Calculations on ScCo$_{3}$Al$_{4}$ intermetallic (Im$\bar{3}$m) with PBEsol+SOC (remark: doubtful: it includes the strain energy of another functional's geometry) yield an energy of mixing from ScAl and CoAl in the Pm-3m structure of 353.2 meV/atom.
Calculations on ScCoAl2 (P4/mmm) with DFT-PBEsol (remark: doubtful: the cell and its end members may not have kept one structure) yield an energy of mixing from ScAl and CoAl in the Pm-3m structure of 201.7 meV/atom.